Simulation summary

orthorhombic Rb3Au7 [Cmmm, #65], r2SCAN structure, axes a < c < b / HSE06 + Boltzmann transport with a constant mean free path (remark: the same calculation in r2SCAN missed its lab check; a component's sign depends on the scattering that is assumed; so anisotropic that a polycrystal's value can lie far from the mean) / ordinary weak-field Hall coefficient at 295 K (negative if electron-like) (field along a): 4.15 ×10⁻¹⁰ m³/C / ordinary weak-field Hall coefficient at 295 K (negative if electron-like) (field along b): -3.00 ×10⁻¹⁰ m³/C / ordinary weak-field Hall coefficient at 295 K (negative if electron-like) (field along c): 2.57 ×10⁻¹⁰ m³/C / ordinary weak-field Hall coefficient at 295 K (negative if electron-like) (averaged over directions): 1.24 ×10⁻¹⁰ m³/C
amorphous form of Ga2O3, O atom (of a hydroxyl; neighbours Ga at 1.90 Å (which has 4 O), Ga at 1.91 Å (5 O); H at 1.014 Å; 1.01 Å from the defect) at an O vacancy holding two H (charge +2; as one H on metal and a hydroxyl; the missing O was bonded to 4 Ga; nearest metals Ga at 1.8 Å, Ga at 2.1 Å, Ga at 2.2 Å, Ga at 2.4 Å and Ga at 3.3 Å) / LAK ΔSCF on r²SCAN geometries (remark: a learned potential made the glass; without the cell's charged background, about 0.2 eV higher per unit of positive charge) / core-level O 1s binding-energy shift (relative to its element's mean in the defect-free film): 1.73 eV
HI* + O* → OH* + I* on Cu(111) / RPBE//rev-vdW-DF2 (remark: probably too high; no saddle, as the path falls straight to the products; the top lies below the separated reactants or products) / energy of the proposed path's top above the separately adsorbed reactants: -0.12 eV
alpha-quartz SiO2 [P3221], As on Si's site next to interstitial H, net spin 0 μB at charge +2 and 1 μB at charge +1 / DD-r²SCAN (remark: it has rearranged away from the named sites; one charge is never the lowest (negative U); the pair isn't bound at some charges; one vibration describes it poorly; such barriers missed their lab check, and real ones can be far lower) / Marcus capture barrier (electron capture at charge +2): 0.30 eV / classical capture barrier from the configuration-coordinate curves (hole capture at charge +1): 0.35 eV / Marcus capture barrier (hole capture at charge +1): 0.06 eV
NH2/NH-terminated β-Si3N4(0001) (6.0 NH2 nm⁻², 6.0 NH nm⁻²), band of the N-H stretch of NH bonded to two Si (the higher in wavenumber of 2 such; one mode per cell) at the reacting site after the step N-H* + Hf(OMe)4 → N-Hf(OMe)3* + MeOH, 1.5 nm² cell / DFT-PBEsol (remark: not checked against measurements; the product may have lower forms) / infrared intensity (per cell, field normal to the surface): 4.2 km/mol
amorphous indium gallium zinc oxide with an atomic ratio of In:Ga:Zn = 1:2:1, O atom (bonded to 2 Ga and 1 Zn at 1.82 to 1.97 Å), defect-free, quenched sample 2 / r²SCAN with semicore states (remark: such values missed their lab check; a learned potential made the glass) / quadrupole coupling C_Q of ¹⁷O: 4.71 MHz
(0001) slab of Al0.67Sc0.33N in the wurtzite structure between the SrO faces of shorted SrMoO3(001) electrodes, 8 cation planes thick, ordered alloy with zigzag chains of the rarer cation, cubic perovskite SrMoO3 strained to fit the film, abrupt single-domain model, at the interface that the polarization points toward / r²SCAN+rVV10 (remark: not checked against measurements; an electrode reconstructed) / distance from the film's outermost cations to the electrode's first plane: 2.44 Å / buckling of the electrode's first plane: 0.84 Å / Bader charge of the nearer half of the electrode: -2.46 e/nm² / mean Bader charge of the film's outermost N: -2.23 e / greatest height of the film's N beyond its outermost cations: 0.09 Å
CH3CH2OH* → CH3CHOH* + H* on Rh(111) / harmonic transition-state theory on optB88-vdW//rev-vdW-DF2 (remark: the same calculation in rev-vdW-DF2 missed its lab check on barriers) / log10 of the forward rate constant in s⁻¹ (200 °C): 6.4 / log10 of the forward rate constant in s⁻¹ (300 °C): 7.6 / log10 of the forward rate constant in s⁻¹ (400 °C): 8.4 / log10 of the backward rate constant in s⁻¹ (300 °C, per site at unit coverages): 6.9 / log10 of the reaction probability per collision from the gas (300 °C): -2.0
AlMe3 adsorbed on fluorinated monoclinic HfO2(001), with 7.6 bridging F per nm², coverage 0.95 per nm², intact / r²SCAN+rVV10 (remark: not checked against measurements; one of several forms of this termination; the surface is metastable, as it has a lower form) / adsorption energy (against half a free Al2Me6 molecule): -1.21 eV
P21/c HfO2 with N substituting on 9.38% of anion sites, charge-balanced by O vacancies at 4.69% site concentration, stress-free, Hf32O55N6 cell / DFT-PBEsol (remark: not checked against measurements) / calculated band gap (counting any defect levels): 3.32 eV
amorphous indium gallium zinc oxide with an atomic ratio of In:Ga:Zn = 4:2:3, Zn atom (bonded to 5 O; 3.50 Å from the defect) at an O vacancy holding one H (charge +1; as H on metal; the missing O was bonded to 1 In, 1 Ga and 1 Zn; nearest metals Ga at 1.9 Å, Zn at 2.3 Å, In at 2.6 Å, Zn at 3.0 Å and In at 3.5 Å) / DFT-r2SCAN (remark: not checked against measurements; a learned potential made the glass; without the cell's charged background, about 0.2 eV higher per unit of positive charge; with the core hole its sign may differ) / initial-state Zn 1s binding-energy shift (relative to its element's mean in the defect-free film): 0.10 eV / initial-state Zn 1s binding-energy shift (relative to the same atom without the defect): 0.10 eV
MoCp(CO) adsorbed on Mo(111) / rev-vdW-DF2 / net Bader charge on the adsorbate: -1.20 e / work function change on adsorption (one adsorbate per 1.2 nm²): -0.25 eV / highest harmonic wavenumber of the adsorbate: 3141 cm-1
amorphous HfO2 on an amorphous In3GaZn2O8 substrate, interstitial H (charge +1; 0.2 Å into the amorphous HfO2 from the interface; nearest its centre are H at 0.0 Å, O at 1.0 Å and O at 2.1 Å) in a stack / PBEsol on HSE06 geometries (remark: atoms' shifts narrowly missed their lab check; one small model of the interface) / initial-state O 1s binding-energy shift caused by the defect (one atom 2.8 Å from the defect's centre, the lower in value of 2 sorts there): 0.21 eV / initial-state O 1s binding-energy shift caused by the defect (one atom 2.8 Å from the defect's centre, the higher in value of 2 sorts there): 0.31 eV / initial-state Zn 2p binding-energy shift caused by the defect (one atom 2.8 Å from the defect's centre): 0.18 eV / initial-state O 1s binding-energy shift caused by the defect (one atom 2.9 Å from the defect's centre): 0.16 eV / initial-state Zn 2p binding-energy shift caused by the defect (one atom 3.0 Å from the defect's centre): 0.16 eV / initial-state Hf 4f binding-energy shift caused by the defect (one atom 3.0 Å from the defect's centre): 0.19 eV
amorphous InGaZnO4 (cooled at 270 K/ps), O atom (bonded to 1 Ga and 3 Zn; 1.71 Å from the defect) at interstitial H (charge +1; as a hydroxyl; nearest metals Ga at 2.3 Å, Zn at 2.5 Å, Zn at 2.6 Å, Ga at 2.6 Å and Zn at 2.8 Å) / DFT-r2SCAN (remark: not checked against measurements; a learned potential made the glass; includes a lasting rearrangement of the glass; without the cell's charged background, about 0.2 eV higher per unit of positive charge; with the core hole its sign may differ) / initial-state O 1s binding-energy shift (relative to its element's mean in the defect-free film): 0.03 eV / initial-state O 1s binding-energy shift (relative to the same atom without the defect): 0.11 eV
one oxygen atom introduced into the amorphous TaC structure, in one cell, at the most stable site, with nearby atoms Ta 2.03, Ta 2.12, Ta 2.12, Ta 2.36 Å away / DFT-r2SCAN (remark: a learned potential made the glass) / vibrational frequency of O in the fixed host (lowest of three modes): 343 cm⁻¹ / vibrational frequency of O in the fixed host (middle of three modes): 446 cm⁻¹ / vibrational frequency of O in the fixed host (highest of three modes): 552 cm⁻¹
α-AlF3 (01-12) surface with one additional AlF3 unit on it, reaction Al* + 3 F* + 2 HCl(g) → AlFCl2(g) + 2 HF(g) at the added Al atom (originally bonded to 5 F), 1.92 nm² cell / ωB97M-V//r²SCAN+rVV10 (remark: r2SCAN+rVV10 missed its lab check on which materials etch) / overall reaction energy per atom removed: 3.75 eV